Calculated properties

Task: estimate the rev-vdW-DF2 on r2SCAN+rVV10 geometries result for the reaction Ge-O + HF → Ge-F + H-O of one molecule with one Ge-O bond in GeO2 glass (single reaction site picked for a low TS: breaking bond 1.73 Å, first shell of attacked Ge 4 O, first shell of leaving O 2 Ge, angle at leaving atom 130°) (remark: barely checked against measurements; a learned potential made the glass; other bonds change too; probably about 0.2 eV too low, to judge by coupled cluster on molecules; the attacked bond doesn't fully break).
Answer: saddle-point energy (isolated molecule + pristine glass taken as zero) -0.12 eV and ETS − E(lowest state of the molecule beside the bond) 0.38 eV

Q: What does r2SCAN on r2SCAN+rVV10 geometries give for an N atom (bonded to 2 C and Si, and to Ti of the surface) of intact adsorbed SiMe2(NMe2)2 on bare (001) surface of C54-TiSi2 (adsorbed at an areal density of 0.64/nm²) (remark: the thin slab distorts; the surface is metastable, as it has a lower form; the hole is probably overscreened in this small cell)?
A: The Bader charge of N with the core hole (hole charge included) is -1.30 e and the core-hole-induced increase in the adsorbate's Bader electron count (overestimates CT) is 0.31.

Q: What does HSE06 give for oxygen vacancy near the a-Al2O3/a-InGaZnO4 interface (depth in a-Al2O3 = 5.1 Å, relative to interface 2) (remark: one site in one model; one charge is only metastable; this method missed its lab check)?
A: The (+1/0) charge transition level above the VBM of amorphous InGaZnO4 is 3.10 eV.

Q: What does ωB97X-D3(BJ) give for the transition state of the gas-phase reaction CoCp(CO) + B(OH)(OSiH3)2 → CoH(OB(OSiH3)2)Cp(CO) (singlet path; second reactant: a molecular model of boron's hydroxyl; surface modeled: silica)?
A: The imag. freq. (abs. value) is 1195 1/cm and the net Hirshfeld charge on the first reactant moiety is 0.17 e.